Relaxed structures from a DFT study of Fe on Al's site at the Al core of the 90° Shockley partial in AlAs (F-43m)

They can include metastable forms and reference structures, such as a clean host or a free molecule. Learned potentials proposed many of the starting structures, and made any amorphous part.

The defect in the dipole's cell (Al287As288Fe, charge -1, net moment 6 μB), relaxed in r2SCAN:
576
Lattice="19.6482 -19.728 0.0167 22.0094 19.728 -0.0284 0 0 16.0645" pbc="T T T"
Al 22.746 -16.017 0.049
As 15.684 -13.573 0.037
As 22.637 -13.558 0.027
Al 18.005 -12.746 0.033
Al 24.917 -12.688 0.012
As 10.991 -10.284 0.038
As 17.979 -10.279 0.017
Al 13.328 -9.455 0.016
Al 20.299 -9.455 0.01
Al 29.523 -6.229 -0.002
Al 8.678 -6.066 0.036
As 36.267 -3.755 0.026
As 8.67 -3.564 0.046
Al 3.856 -2.862 0.046
As 38.267 -0.427 0.014
Al 35.911 0.35 0.024
As 35.48 2.816 0.038
As 7.625 2.976 0.022
Al 37.798 3.686 0.027
As 30.651 6.102 0.029
As 23.628 6.178 -0.011
Al 32.994 6.947 0.022
Al 19.006 6.978 -0.014
Al 25.968 6.994 -0.002
As 19.05 9.437 -0.002
As 26.016 9.467 0.004
Al 14.464 10.244 0.008
Al 21.358 10.275 -0.003
Al 28.35 10.302 0.018
As 14.433 12.683 0.045
As 21.334 12.736 0.006
As 28.356 12.787 0.011
Al 16.717 13.529 0.005
Al 23.645 13.566 0.007
As 23.553 16.026 0.012
Al 18.884 16.844 0.011
As 20.458 -16.855 0.052
Al 31.861 -3.003 0.137
As 3.52 -0.412 0.129
Al 1.17 0.42 0.073
Al 30.65 3.61 0.062
Al 8.163 0.586 0.231
As 32.257 -0.634 0.49
Fe 10.721 0.624 1.732
As 12.278 -3.644 1.933
As 28.777 -0.472 1.908
As 14.981 -0.4 1.919
Al 24.35 0.426 1.908
As 19.179 -13.565 2.038
As 26.063 -13.488 2.014
Al 14.477 -12.787 2.044
Al 21.484 -12.738 2.033
As 14.478 -10.3 2.031
As 21.45 -10.279 2.017
As 28.338 -10.249 1.992
Al 16.811 -9.464 2.026
Al 30.659 -9.503 1.995
Al 9.829 -9.42 2.046
Al 23.753 -9.443 2.012
As 30.65 -7.077 1.992
As 16.856 -6.991 2.018
As 23.782 -6.988 1.998
As 9.848 -6.921 2.044
Al 19.192 -6.168 2.006
Al 26.091 -6.177 1.99
Al 12.203 -6.118 1.983
As 19.32 -3.704 1.999
As 26.179 -3.72 1.975
Al 14.67 -2.851 1.976
Al 21.659 -2.863 1.981
Al 28.49 -2.931 1.975
Al 35.153 -2.917 2.049
As 34.754 -0.517 1.975
As 21.985 -0.41 1.961
Al 17.35 0.409 1.95
Al 39.351 0.414 2.03
As 4.243 2.88 2.041
As 17.694 2.856 1.975
As 24.676 2.876 1.969
As 10.878 3.007 1.982
Al 34.214 3.543 2.047
Al 20.019 3.7 1.978
Al 27.057 3.666 1.978
Al 6.482 3.804 2.026
Al 13.184 3.756 1.986
As 27.135 6.141 1.997
As 34.151 6.056 2.024
As 13.272 6.198 1.987
As 20.15 6.16 1.992
Al 29.487 6.947 2.039
Al 8.71 7.047 1.968
Al 15.581 6.98 1.995
Al 22.47 6.998 1.995
As 15.605 9.424 2.01
As 29.514 9.44 2.024
As 22.52 9.461 2.006
Al 17.9 10.263 2.006
Al 24.843 10.291 2.01
As 17.867 12.715 2.015
As 24.833 12.759 2.015
Al 20.16 13.553 2.012
Al 27.158 13.6 2.02
As 20.053 16.008 2.015
Al 22.342 16.846 2.013
As 22.039 19.302 2.027
As 16.99 -16.856 2.055
Al 19.294 -16.025 2.055
Al 32.939 -6.26 2.088
As 5.09 -3.656 2.054
Al 7.424 -2.784 2.084
Al 4.706 0.445 2.103
As 31.767 2.757 2.112
As 32.9 -3.833 2.172
As 7.131 -0.324 2.252
Al 31.059 0.369 2.313
As 11.653 -0.418 3.746
Al 27.68 0.403 3.881
As 15.687 -13.577 4.048
As 22.632 -13.566 4.043
Al 18.007 -12.75 4.044
Al 24.92 -12.722 4.04
As 10.991 -10.293 4.048
As 17.983 -10.286 4.029
As 24.882 -10.275 4.021
Al 20.3 -9.459 4.024
Al 27.185 -9.475 4.005
Al 13.32 -9.435 4.034
As 20.34 -6.998 4.009
As 27.183 -7.041 3.998
As 13.348 -6.946 4.018
Al 29.503 -6.326 3.997
Al 22.654 -6.16 4.003
Al 15.697 -6.135 4.019
As 29.494 -3.913 3.964
As 15.794 -3.66 4.018
As 22.772 -3.702 3.988
Al 18.168 -2.862 3.999
Al 25.091 -2.876 3.979
Al 11.16 -2.807 3.975
As 18.451 -0.407 3.99
As 25.367 -0.421 3.955
As 38.243 -0.422 4.034
Al 1.157 0.417 4.046
Al 13.953 0.411 3.986
Al 20.83 0.422 3.969
Al 35.871 0.383 3.965
As 28.203 2.83 4.009
As 35.481 2.838 4.045
As 14.287 2.864 3.969
As 21.165 2.872 3.978
Al 16.591 3.691 3.99
Al 23.511 3.703 3.977
Al 37.803 3.686 4.029
Al 9.819 3.861 4.02
As 16.704 6.148 4.003
As 23.631 6.169 3.995
As 9.841 6.287 3.985
Al 32.993 6.937 4.032
Al 12.154 7.026 3.997
Al 19.01 6.982 4.002
Al 25.97 6.988 4.002
As 19.047 9.439 4.012
As 12.155 9.458 3.998
As 26.018 9.463 4.013
Al 14.467 10.23 4.023
Al 21.354 10.274 4.014
Al 28.352 10.301 4.027
As 21.324 12.733 4.02
As 28.362 12.79 4.026
Al 16.724 13.532 4.031
Al 23.632 13.559 4.02
As 23.527 16.018 4.021
Al 18.895 16.851 4.026
As 20.453 -16.858 4.063
Al 22.744 -16.022 4.067
Al 8.684 -6.044 4.06
As 36.284 -3.75 4.059
As 8.707 -3.529 4.08
Al 3.823 -2.874 4.051
As 3.496 -0.418 4.055
As 7.543 3.037 4.055
Al 30.631 3.603 4.11
As 30.644 6.094 4.067
As 14.45 12.661 4.055
Al 31.72 -3.037 4.177
Al 8.037 0.652 4.376
As 31.201 -0.619 4.634
Al 10.35 0.614 5.503
As 28.905 -0.621 5.731
As 14.496 -10.275 6.038
As 21.444 -10.285 6.035
As 28.333 -10.249 6.019
Al 16.825 -9.454 6.034
Al 30.651 -9.489 6.026
Al 23.746 -9.449 6.026
As 30.644 -7.058 6.026
As 16.868 -6.987 6.014
As 23.771 -6.996 6.014
Al 19.199 -6.164 6.013
Al 26.082 -6.199 6.007
Al 12.19 -6.094 6.038
As 26.153 -3.75 5.991
As 19.327 -3.703 5.994
As 12.246 -3.604 6.043
Al 28.473 -3.035 5.963
Al 21.661 -2.862 5.994
Al 14.648 -2.807 6.044
As 21.969 -0.41 5.971
As 34.853 -0.447 6.003
Al 17.321 0.418 6.023
Al 24.301 0.439 5.967
Al 39.369 0.415 6.038
As 17.719 2.862 5.993
As 24.654 2.886 5.992
As 10.967 2.958 5.964
Al 20.039 3.697 5.991
Al 27.023 3.693 5.993
Al 13.251 3.752 5.988
As 34.198 6.143 6.043
As 13.286 6.196 5.993
As 20.158 6.159 6.006
As 27.123 6.159 6.017
Al 8.7 7.044 6.004
Al 15.59 6.991 6.015
Al 22.476 6.988 6.006
As 15.609 9.435 6.032
As 22.515 9.45 6.019
As 29.508 9.446 6.04
Al 17.907 10.264 6.023
Al 24.835 10.269 6.023
As 17.875 12.713 6.034
As 24.806 12.731 6.027
Al 20.165 13.56 6.031
Al 27.125 13.558 6.029
As 20.059 16.017 6.035
Al 22.349 16.853 6.036
As 22.077 19.313 6.045
As 16.976 -16.859 6.073
Al 19.284 -16.033 6.072
As 19.172 -13.571 6.056
As 26.056 -13.51 6.062
Al 14.515 -12.749 6.056
Al 21.478 -12.745 6.052
Al 9.83 -9.431 6.058
As 9.844 -6.936 6.061
Al 32.947 -6.274 6.075
As 32.904 -3.845 6.131
As 5.017 -3.713 6.057
Al 35.127 -2.906 6.054
Al 7.324 -2.828 6.071
As 14.926 -0.351 6.109
Al 4.489 0.414 6.119
As 31.946 2.829 6.124
As 4.211 2.873 6.07
Al 34.293 3.67 6.067
Al 6.468 3.772 6.085
Al 29.475 6.962 6.055
As 6.758 -0.426 6.178
Al 32.556 0.425 6.367
As 10.199 -0.431 7.749
As 25.519 -0.409 7.91
Al 27.927 0.406 7.855
As 17.981 -10.283 8.046
As 24.889 -10.248 8.038
Al 13.326 -9.455 8.047
Al 20.299 -9.454 8.041
Al 27.195 -9.442 8.024
As 13.372 -6.978 8.018
As 20.339 -6.99 8.025
As 27.21 -7 8.02
Al 15.717 -6.163 8.023
Al 22.655 -6.153 8.02
Al 29.523 -6.23 8.03
As 29.563 -3.787 8.011
As 15.847 -3.703 8
As 22.783 -3.689 8.003
Al 18.203 -2.872 8.006
Al 25.108 -2.855 7.992
Al 10.844 -2.812 7.959
As 18.55 -0.426 7.969
Al 20.87 0.427 7.977
As 7.627 2.878 8.049
As 21.176 2.879 8.003
As 28.235 2.851 7.976
As 14.399 3.022 8.003
Al 23.512 3.713 8.004
Al 9.872 3.788 7.977
Al 16.682 3.77 8.008
As 9.849 6.228 7.991
As 16.75 6.209 8.02
As 23.627 6.172 8.019
Al 12.157 7.003 8.002
Al 19.047 7.016 8.019
Al 25.963 6.98 8.029
As 12.157 9.437 8.007
As 25.999 9.445 8.036
As 19.065 9.466 8.031
Al 14.46 10.243 8.041
Al 21.369 10.288 8.03
Al 28.329 10.264 8.05
As 21.331 12.743 8.039
As 28.304 12.732 8.044
Al 16.718 13.53 8.038
Al 23.639 13.563 8.04
As 23.533 16.02 8.045
Al 18.888 16.844 8.044
As 20.441 -16.861 8.086
Al 22.727 -16.024 8.088
As 15.685 -13.578 8.069
As 22.63 -13.563 8.063
Al 18.006 -12.75 8.065
Al 24.912 -12.694 8.056
As 10.99 -10.288 8.071
Al 8.615 -6.146 8.07
As 36.269 -3.753 8.059
As 8.527 -3.687 8.081
Al 3.829 -2.872 8.081
As 38.28 -0.425 8.053
Al 35.919 0.349 8.06
Al 1.15 0.413 8.114
Al 7.926 0.404 8.145
As 35.481 2.814 8.072
Al 30.648 3.609 8.093
Al 37.799 3.681 8.061
As 30.649 6.1 8.061
Al 32.993 6.944 8.054
As 14.432 12.683 8.078
Al 31.862 -3.004 8.17
As 3.485 -0.422 8.173
Al 13.957 0.624 8.226
As 32.258 -0.635 8.525
Al 11.656 0.627 9.38
As 12.271 -3.602 9.896
As 28.768 -0.47 9.939
Al 24.357 0.428 9.936
As 26.066 -13.524 10.042
As 21.448 -10.278 10.05
As 28.336 -10.257 10.022
Al 30.655 -9.504 10.027
Al 23.75 -9.439 10.044
As 30.649 -7.078 10.024
As 16.862 -6.997 10.037
As 23.779 -6.983 10.03
Al 19.194 -6.167 10.033
Al 26.088 -6.171 10.022
Al 12.199 -6.089 9.993
As 19.33 -3.702 10.019
As 26.175 -3.714 10.007
Al 21.666 -2.856 10.008
Al 28.487 -2.929 10.006
Al 14.707 -2.833 9.991
As 34.758 -0.517 10.008
As 15.273 -0.434 10.011
As 21.998 -0.404 9.983
Al 17.539 0.412 10.015
As 10.966 2.944 9.967
As 17.756 2.873 10.015
As 24.678 2.879 10.004
Al 20.06 3.713 10.02
Al 27.058 3.667 10.012
Al 6.487 3.755 10.03
Al 13.231 3.809 9.988
As 27.136 6.141 10.032
As 13.296 6.241 10.023
As 20.171 6.172 10.027
Al 8.706 7.036 9.99
Al 15.604 7.006 10.028
Al 22.485 7.003 10.031
As 15.615 9.446 10.045
As 22.523 9.464 10.04
Al 17.91 10.277 10.041
Al 24.843 10.287 10.045
Al 20.165 13.56 10.049
As 16.989 -16.859 10.093
Al 19.294 -16.028 10.095
As 19.177 -13.567 10.074
Al 14.477 -12.792 10.075
Al 21.482 -12.74 10.069
As 14.48 -10.306 10.057
Al 16.813 -9.469 10.053
Al 9.832 -9.421 10.081
As 9.849 -6.924 10.072
Al 32.938 -6.261 10.121
As 5.053 -3.678 10.092
Al 35.155 -2.917 10.083
Al 7.375 -2.805 10.125
Al 39.363 0.413 10.077
As 31.764 2.757 10.145
As 4.233 2.865 10.071
Al 34.213 3.542 10.08
As 34.149 6.055 10.057
Al 29.488 6.946 10.074
As 29.515 9.437 10.058
As 17.871 12.727 10.051
As 24.821 12.751 10.051
Al 27.142 13.584 10.056
As 20.056 16.014 10.053
Al 22.346 16.849 10.055
As 22.056 19.306 10.09
As 32.901 -3.833 10.206
Al 4.68 0.423 10.156
As 7.057 -0.354 10.296
Al 31.052 0.37 10.342
As 11.824 -0.407 11.657
Al 27.676 0.404 11.916
As 24.883 -10.279 12.047
Al 27.184 -9.474 12.031
As 20.338 -6.995 12.041
As 27.181 -7.039 12.028
As 13.354 -6.95 12.02
Al 29.502 -6.325 12.028
Al 15.709 -6.155 12.042
Al 22.651 -6.156 12.035
As 29.492 -3.912 11.996
As 15.826 -3.688 12.022
As 22.769 -3.697 12.022
Al 18.196 -2.865 12.025
Al 25.089 -2.871 12.013
Al 11.216 -2.78 11.957
As 25.361 -0.416 11.993
Al 14.107 0.388 11.973
Al 20.904 0.425 12.026
Al 35.873 0.384 11.999
As 28.202 2.832 12.044
As 14.312 2.864 11.979
As 21.185 2.879 12.029
Al 16.608 3.696 12.01
Al 23.524 3.711 12.02
Al 9.846 3.823 11.974
As 16.718 6.154 12.032
As 23.64 6.176 12.035
As 9.853 6.258 11.988
Al 12.155 7.035 12.021
Al 19.021 6.988 12.033
Al 25.977 6.995 12.039
As 19.054 9.445 12.045
As 12.154 9.465 12.032
As 26.026 9.471 12.048
Al 21.36 10.28 12.048
As 20.461 -16.859 12.103
Al 22.753 -16.028 12.098
As 15.687 -13.576 12.081
As 22.635 -13.57 12.076
Al 18.006 -12.749 12.077
Al 24.924 -12.728 12.057
As 10.992 -10.292 12.083
As 17.981 -10.284 12.061
Al 20.298 -9.457 12.056
Al 13.322 -9.438 12.055
Al 8.7 -6.022 12.083
As 36.285 -3.748 12.094
As 8.742 -3.501 12.095
Al 3.836 -2.867 12.1
As 18.566 -0.419 12.063
As 38.243 -0.422 12.072
Al 1.192 0.418 12.114
As 35.481 2.839 12.078
As 7.571 2.999 12.061
Al 30.629 3.604 12.144
Al 37.803 3.686 12.064
As 30.644 6.096 12.103
Al 32.993 6.938 12.065
Al 14.468 10.233 12.057
Al 28.36 10.312 12.06
As 14.45 12.663 12.09
As 21.33 12.739 12.057
As 28.375 12.803 12.057
Al 16.725 13.534 12.067
Al 23.639 13.566 12.059
As 23.537 16.026 12.064
Al 18.897 16.852 12.064
Al 31.718 -3.037 12.209
As 3.549 -0.408 12.16
Al 8.107 0.613 12.368
As 31.196 -0.619 12.665
Al 10.478 0.649 13.368
As 28.902 -0.621 13.764
As 28.338 -10.251 14.04
As 23.769 -6.996 14.044
Al 19.199 -6.167 14.049
Al 26.081 -6.2 14.038
Al 12.213 -6.119 14.046
As 26.151 -3.751 14.023
As 19.329 -3.707 14.035
As 12.303 -3.641 14.015
Al 28.47 -3.035 13.995
Al 14.694 -2.861 14.043
Al 21.665 -2.864 14.034
As 21.99 -0.413 14.043
As 34.848 -0.447 14.032
Al 24.315 0.441 14.019
As 17.702 2.861 14.033
As 24.661 2.889 14.035
As 10.944 2.997 13.971
Al 20.03 3.7 14.033
Al 27.028 3.697 14.031
Al 13.229 3.755 13.972
As 13.288 6.197 14.016
As 20.156 6.16 14.042
Al 8.713 7.041 14.005
Al 15.589 6.987 14.039
Al 22.477 6.994 14.043
As 16.98 -16.856 14.107
Al 19.29 -16.03 14.106
As 19.173 -13.568 14.089
As 26.067 -13.501 14.08
Al 14.514 -12.745 14.087
Al 21.48 -12.743 14.081
As 14.494 -10.271 14.066
As 21.444 -10.283 14.066
Al 16.825 -9.455 14.068
Al 30.653 -9.485 14.058
Al 9.834 -9.42 14.091
Al 23.747 -9.449 14.053
As 30.643 -7.055 14.059
As 16.867 -6.99 14.05
As 9.857 -6.919 14.087
Al 32.947 -6.272 14.108
As 5.079 -3.673 14.094
Al 35.124 -2.905 14.087
Al 7.404 -2.789 14.112
As 15.015 -0.41 14.087
Al 17.388 0.413 14.055
Al 39.369 0.419 14.075
As 4.241 2.875 14.101
Al 34.292 3.671 14.099
Al 6.488 3.786 14.073
As 34.198 6.144 14.076
As 27.128 6.165 14.053
Al 29.478 6.97 14.091
As 15.61 9.431 14.064
As 22.523 9.458 14.053
As 29.514 9.457 14.074
Al 17.907 10.262 14.055
Al 24.846 10.285 14.057
As 17.877 12.711 14.068
As 24.831 12.752 14.062
Al 20.166 13.56 14.066
Al 27.155 13.59 14.063
As 20.063 16.017 14.071
Al 22.353 16.855 14.074
As 22.076 19.314 14.087
As 32.903 -3.844 14.163
Al 4.632 0.429 14.201
As 31.946 2.83 14.156
As 6.981 -0.364 14.333
Al 32.552 0.426 14.396
As 11.171 -0.315 15.655
Al 27.933 0.405 15.892
Al 27.2 -9.447 16.05
As 27.211 -7.004 16.049
As 29.562 -3.786 16.042
As 22.783 -3.694 16.042
Al 18.197 -2.883 16.046
Al 25.109 -2.859 16.028
Al 11.068 -2.794 15.993
As 18.517 -0.432 16.044
As 25.529 -0.413 15.955
Al 20.851 0.424 16.034
Al 13.753 0.473 16.012
As 14.234 2.893 16.023
As 21.165 2.876 16.041
As 28.239 2.85 16.011
Al 16.57 3.682 16.037
Al 23.507 3.716 16.04
Al 9.871 3.846 15.999
As 16.696 6.14 16.049
As 9.855 6.272 16.015
Al 12.168 7.009 16.03
As 12.163 9.441 16.039
As 24.891 -10.244 16.064
As 13.372 -6.98 16.054
As 20.337 -6.991 16.062
Al 15.718 -6.168 16.063
Al 22.656 -6.157 16.054
As 15.841 -3.706 16.05
